First-principles data

Calculations on CoTi2Ta3O12 (space group Cmmm, No. 65) with r²SCAN yield a compression modulus of 213 GPa. With HSE, we obtain for Gd7HfV7SiO32 (space group Cm, No. 8) a computed energy band gap of 4.21 eV. With HSE, we obtain for SrMo2O7 (space group R-3m) a computed energy band gap of 5.39 eV. Calculations on Zr3Al2N (space group P4132, No. 213) with r²SCAN yield a formation energy per atom of -0.97 eV/atom. Calculations on CsSn9Se12S6 (space group P-3m1, No. 164) with r²SCAN+rVV10 yield a formation energy per atom of -0.50 eV/atom. With r²SCAN, we obtain for TaOsIr (space group Pnma, No. 62) a crystal density of 20.11 g/cm3, a signed distance to the hull of all other phases (positive above) of 194 meV atom⁻¹, a cohesive energy (E_coh) of 8.05 eV/atom and a N(EF) of 0.78 per eV per atom. With r²SCAN, we obtain for Ba16TiOsW6O40 (space group Cm, No. 8) a computed energy band gap of 0.82 eV. With r²SCAN+rVV10, we obtain for CsHf10Te4 (space group P4/mmm, No. 123) a cell volume per atom of 27.6 Å³ per atom. Calculations on In2SiSe3 (space group P-1, No. 2) with r²SCAN+rVV10 yield a cell volume per atom of 27.6 Å³ per atom. With r²SCAN, we obtain for GeSi3H2Cl2 (space group Pm, No. 6) a cell volume per atom of 21.8 Å³ per atom. Calculations on Ac4Cu3WO12 (space group R-3c, No. 167) with r²SCAN+U yield a cell volume per atom of 13.2 Å³ per atom. Calculations on a ZrTaGa4(11-1) slab (space group C2/m, No. 12) (sites: 2) with RPA, on RPBE's structures yield a ΔE_ads of CO at the RPA level of -1.41 eV. With rev-vdW-DF2, we obtain for Cs3Li2GeAsP2 (space group C2/m, No. 12) a net magnetic moment μ of 0.00 μB per atom. With r²SCAN, we obtain for Pt2Ge (space group P63/mmc, No. 194) a net magnetic moment μ of 0.00 μB per atom. With r²SCAN, we obtain for Gd2Th2UO10 (space group R-3m, No. 166) a computed energy band gap of 1.73 eV. With r²SCAN+rVV10, we obtain for a CuMg2AlTe4(102) slab (space group I-4, No. 82) a surface energy per unit area of 0.50 J/m2. Calculations on BaCaHfO4 (space group Pnma, No. 62) with a calculation of effective masses (r²SCAN on HSE06's structure, without spin-orbit coupling) yield a splitting between the top two valence bands at the VBM of 0.02 eV. Calculations on Be2GaGeSiN5 (space group Cmc21, No. 36) with r²SCAN yield a G-modulus of 152 GPa and a Young's modulus (Y) of 370 GPa. With the study of doping limits (r²SCAN, against HSE06's band edges), we obtain for Tm3CuGeS7 (space group P63, No. 173) a p-type doping limit above the VBM of 0.53 eV, an upper limit of the Fermi level under n-type doping, measured down from the CBM of 1.09 eV and a lower of the two doping limits, each measured into the gap from its band edge of 0.53 eV. With r²SCAN, we obtain for MgZnSiO4 (space group Pnma, No. 62) a compression modulus of 139 GPa. With r²SCAN+U, we obtain for LaFe4Au3O12 (space group Im-3) a largest atomic magnetic moment of 3.97 Bohr magnetons, a spontaneous magnetization of 0.00 T and an energy advantage of parallel spin alignment over the best alternative arrangement of -191 meV per magnetic atom. With HSE, we obtain for Ca3CrN3 (space group Cmcm, No. 63) a computed energy band gap of 1.64 eV. With HSE, we obtain for La7ScTi8Sb8O48 (space group P312, No. 149) a cell volume per atom of 13.3 Å³ per atom. Calculations on CsY10O10 (space group P4/nmm, No. 129) with r²SCAN+rVV10 yield a formation energy per atom of -3.04 eV/atom.